When Cs vacancy in Cs2Te2 in Pbam (in the growth that favours it most) is calculated with r²SCAN+rVV10 with HSE06 band edges (remark: further charges may be stable), the formation energy with Fermi level at valence band top (charge 0) is 0.77 eV and the formation energy with Fermi level at valence band top (charge -1) is 1.22 eV.
When Ta on Y's site in Ba2YTaO6 in Fm-3m (in the growth that favours it most) is calculated with r²SCAN with HSE06 band edges (remark: The perfect crystal gains by a distortion that a defect or a carrier set off in another calculation, so it is probably unstable at 0 K, and these numbers are for the undistorted form), the formation energy with Fermi level at valence band top (charge +2) is -8.20 eV, the formation energy with Fermi level at valence band top (charge +1) is -3.60 eV, the formation energy with Fermi level at valence band top (charge 0) is 1.34 eV and the formation energy with Fermi level at valence band top (charge -1) is 5.97 eV.
We ran r²SCAN+rVV10 with HSE06 band edges on Co on Bi's site in Cs3Bi2Br9 in P-3m1 (in the growth that favours it most) (remark: further charges may be stable) and found that its formation energy with Fermi level at valence band top (charge 0) is 1.58 eV, its formation energy with Fermi level at valence band top (charge -1) is 2.31 eV and its formation energy with Fermi level at valence band top (charge -2) is 5.65 eV.
We ran r²SCAN with HSE06 band edges on a dysprosium vacancy defect in orthorhombic Dy2ZnS4 (dysprosium zinc sulfide) in Pnma (site 4c at 0.23 0.25 0.49, in the growth that favours it most) and found that its formation energy with Fermi level at valence band top (charge +3) is 1.56 eV, its formation energy with Fermi level at valence band top (charge +1) is 2.18 eV, its formation energy with Fermi level at valence band top (charge 0) is 3.66 eV, its formation energy with Fermi level at valence band top (charge -1) is 4.76 eV, its formation energy with Fermi level at valence band top (charge -2) is 5.62 eV and its formation energy with Fermi level at valence band top (charge -3) is 7.00 eV.
When an erbium-on-lithium substitution in cubic Li3NbO4 (lithium niobium oxide) in I-43m (in the growth that favours it most) is calculated with r²SCAN with HSE06 band edges (remark: further charges may be stable), the formation energy with Fermi level at valence band top (charge +2) is -6.56 eV, the formation energy with Fermi level at valence band top (charge +1) is -2.30 eV and the formation energy with Fermi level at valence band top (charge 0) is 2.26 eV.
When a hydrogen interstitial in ilmenite LiNbO3 (in the growth that favours it most) is calculated with r²SCAN with HSE06 band edges (remark: further charges may be stable), the formation energy with Fermi level at valence band top (charge +1) is -2.59 eV and the formation energy with Fermi level at valence band top (charge -1) is 5.56 eV.
We ran r²SCAN+rVV10 with HSE06 band edges on a hydrogen interstitial in orthorhombic CdZn3Se4 (cadmium zinc selenide) in Amm2 (in the growth that favours it most) and found that its formation energy with Fermi level at valence band top (charge +1) is 0.85 eV, its formation energy with Fermi level at valence band top (charge 0) is 2.78 eV and its formation energy with Fermi level at valence band top (charge -1) is 3.57 eV.
When Hf vacancy in Cu2HfTe2Se in C2/m (in the growth that favours it most) is calculated with r²SCAN with HSE06 band edges (remark: further charges may be stable), the formation energy with Fermi level at valence band top (charge 0) is 2.53 eV, the formation energy with Fermi level at valence band top (charge -1) is 2.69 eV, the formation energy with Fermi level at valence band top (charge -2) is 2.79 eV, the formation energy with Fermi level at valence band top (charge -3) is 3.08 eV and the formation energy with Fermi level at valence band top (charge -4) is 4.29 eV.
When a magnesium vacancy defect in tetragonal Mg3BN3 in P4/mmm (site 2h at 0.5 0.5 0.26, in the growth that favours it most) is calculated with r²SCAN with HSE06 band edges (remark: further charges may be stable), the formation energy with Fermi level at valence band top (charge -1) is 2.73 eV and the formation energy with Fermi level at valence band top (charge -2) is 3.69 eV.
We ran r²SCAN with HSE06 band edges on an aluminum-on-magnesium substitution in monoclinic SrLaMgTaO6 in Pc (in the growth that favours it most) (remark: further charges may be stable) and found that its formation energy with Fermi level at valence band top (charge +1) is -3.71 eV and its formation energy with Fermi level at valence band top (charge 0) is 1.25 eV.
When a calcium vacancy defect in orthorhombic Sr3CaO4 (strontium calcium oxide) in Cmmm (in the growth that favours it most) is calculated with r²SCAN with HSE06 band edges, the formation energy with Fermi level at valence band top (charge +2) is 3.10 eV, the formation energy with Fermi level at valence band top (charge -1) is 3.83 eV and the formation energy with Fermi level at valence band top (charge -2) is 5.28 eV.
We ran r²SCAN+rVV10 with HSE06 band edges on a lanthanum-on-calcium substitution in orthorhombic BaCaZnP2 (barium calcium zinc phosphide) in Cmc21 (in the growth that favours it most) and found that its formation energy with Fermi level at valence band top (charge +1) is -0.44 eV and its formation energy with Fermi level at valence band top (charge 0) is 0.74 eV.
When interstitial H in KZr(HPO4)(PO4) in P2/c (in the growth that favours it most) is calculated with r²SCAN with HSE06 band edges, the formation energy with Fermi level at valence band top (charge +1) is -2.42 eV.
We ran r²SCAN+rVV10 with HSE06 band edges on a fluorine-on-oxygen substitution in MoO3-II in P21/m (site 2e at 0.6 0.25 0.18, in equilibrium with the phases into which the crystal would decompose) (remark: further charges may be stable) and found that its formation energy with Fermi level at valence band top (charge +1) is -2.08 eV and its formation energy with Fermi level at valence band top (charge 0) is 0.05 eV.
We ran r²SCAN with HSE06 band edges on Ba vacancy in BaMgO2 in P4/nmm (in the growth that favours it most) (remark: further charges may be stable) and found that its formation energy with Fermi level at valence band top (charge -1) is 3.86 eV and its formation energy with Fermi level at valence band top (charge -2) is 4.99 eV.
We ran r²SCAN with HSE06 band edges on interstitial H in Zr3O3N2 in Cm (in the growth that favours it most) and found that its formation energy with Fermi level at valence band top (charge +1) is -1.23 eV and its formation energy with Fermi level at valence band top (charge -1) is 4.42 eV.
We ran r²SCAN with HSE06 band edges on a germanium-on-phosphorus substitution in orthorhombic LaSi2P6 in Cmc21 (site 4a at 0 0.08 0.72, in the growth that favours it most) and found that its formation energy with Fermi level at valence band top (charge 0) is 0.81 eV and its formation energy with Fermi level at valence band top (charge -1) is 0.94 eV.
We ran r²SCAN+rVV10 with HSE06 band edges on a zirconium-on-antimony substitution in monoclinic Sb2Te3 in C2/m (site 4i at 0.24 0 0.68, in the growth that favours it most) (remark: further charges may be stable) and found that its formation energy with Fermi level at valence band top (charge +1) is 0.29 eV, its formation energy with Fermi level at valence band top (charge -1) is 1.27 eV, its formation energy with Fermi level at valence band top (charge -2) is 2.00 eV and its formation energy with Fermi level at valence band top (charge -3) is 2.74 eV.
When a fluorine-on-oxygen substitution in hexagonal BaGeSi3O9 in P-6c2 (site 12l at 0.1 0.43 0.11, in the growth that favours it most) is calculated with r²SCAN with HSE06 band edges, the formation energy with Fermi level at valence band top (charge +1) is -2.01 eV, the formation energy with Fermi level at valence band top (charge 0) is 3.07 eV and the formation energy with Fermi level at valence band top (charge -1) is 7.47 eV.
When a sodium antisite on the cadmium site in monoclinic Na3Cd2AsO6 in C2/m (in the growth that favours it most) is calculated with r²SCAN with HSE06 band edges (remark: further charges may be stable), the formation energy with Fermi level at valence band top (charge -1) is 1.55 eV.
When a lithium interstitial in orthorhombic PtOF2 in Pca21 (in equilibrium with the phases into which the crystal would decompose) is calculated with r²SCAN+rVV10 with HSE06 band edges (remark: further charges may be stable), the formation energy with Fermi level at valence band top (charge +1) is -1.17 eV.
We ran r²SCAN+rVV10 with HSE06 band edges on a hydrogen interstitial in triclinic Tl2GeSe3 in P-1 (in the growth that favours it most) and found that its formation energy with Fermi level at valence band top (charge +1) is 0.56 eV and its formation energy with Fermi level at valence band top (charge -1) is 2.22 eV.
We ran r²SCAN with HSE06 band edges on a lithium antisite on the silicon site in wurtz-stannite Li2CdSiS4 (in the growth that favours it most) and found that its formation energy with Fermi level at valence band top (charge -3) is 9.72 eV.
We ran r²SCAN with HSE06 band edges on a boron vacancy defect in monoclinic CuBSeS in Cc (in the growth that favours it most) and found that its formation energy with Fermi level at valence band top (charge 0) is 2.43 eV, its formation energy with Fermi level at valence band top (charge -1) is 2.73 eV, its formation energy with Fermi level at valence band top (charge -2) is 3.42 eV and its formation energy with Fermi level at valence band top (charge -3) is 4.31 eV.
When an oxygen vacancy defect in tetragonal Ba7SrTi8O24 (barium strontium titanium oxide) in I4mm (site 8d at 0.25 0 0.87, in the growth that favours it most) is calculated with r²SCAN with HSE06 band edges (remark: further charges may be stable; By its imaginary polar vibration the perfect crystal would distort at 0 K, and these numbers are for the undistorted form), the formation energy with Fermi level at valence band top (charge +2) is -6.12 eV.
When an iron-on-copper substitution in tetragonal Cu2InAlTe4 (copper indium aluminum telluride) in I-4 (site 2c at 0 0.5 0.25, in the growth that favours it most) is calculated with r²SCAN+rVV10 with HSE06 band edges, the formation energy with Fermi level at valence band top (charge +1) is 0.12 eV, the formation energy with Fermi level at valence band top (charge 0) is 0.73 eV and the formation energy with Fermi level at valence band top (charge -1) is 2.71 eV.
When a lanthanum-on-strontium substitution in orthorhombic Sr3AlSb3 (strontium aluminum antimonide) in Cmce (site 16g at 0.18 0.2 0.87, in the growth that favours it most) is calculated with r²SCAN+rVV10 with HSE06 band edges (remark: further charges may be stable), the formation energy with Fermi level at valence band top (charge +1) is -0.21 eV, the formation energy with Fermi level at valence band top (charge -1) is 2.26 eV and the formation energy with Fermi level at valence band top (charge -2) is 3.74 eV.
We ran r²SCAN+rVV10 with HSE06 band edges on a thallium vacancy defect in cubic Tl3VSe4 (thallium vanadium selenide) in I-43m (in the growth that favours it most) (remark: further charges may be stable) and found that its formation energy with Fermi level at valence band top (charge 0) is 1.26 eV and its formation energy with Fermi level at valence band top (charge -1) is 1.52 eV.
We ran r²SCAN+rVV10 with HSE06 band edges on an antimony antisite on the lanthanum site in monoclinic LaSbS2Br2 in P21/c (site 4e at 0.38 0.62 0.26, in the growth that favours it most) (remark: further charges may be stable) and found that its formation energy with Fermi level at valence band top (charge 0) is 0.59 eV, its formation energy with Fermi level at valence band top (charge -1) is 2.74 eV and its formation energy with Fermi level at valence band top (charge -2) is 5.37 eV.
When As on P's site in 2-MnP4 in P-1 (site 2i at 0.3 0.65 0.42, in the growth that favours it most) is calculated with r²SCAN with HSE06 band edges, the formation energy with Fermi level at valence band top (charge 0) is 0.28 eV, the formation energy with Fermi level at valence band top (charge -1) is 1.55 eV and the formation energy with Fermi level at valence band top (charge -2) is 3.22 eV.
When S on As's site in anorpiment (As2S3) in P-1 (site 2i at 0.19 0.83 0.16, in the growth that favours it most) is calculated with r²SCAN+rVV10 with HSE06 band edges, the formation energy with Fermi level at valence band top (charge +1) is 0.33 eV, the formation energy with Fermi level at valence band top (charge 0) is 1.28 eV and the formation energy with Fermi level at valence band top (charge -1) is 2.46 eV.
We ran r²SCAN with HSE06 band edges on Y on Sr's site in SrY2O4 in Pnma (in the growth that favours it most) (remark: further charges may be stable) and found that its formation energy with Fermi level at valence band top (charge +1) is -3.36 eV and its formation energy with Fermi level at valence band top (charge -1) is 6.90 eV.